karrooite (magnesium dititanate) was studied in HSE06+D3, where its net magnetization equals 0.00 μB per atom.
Within DFT (PBEsol), rhombohedral Fe5Ga2Si (#166) is found to have a net magnetization of 0.00 μB per atom.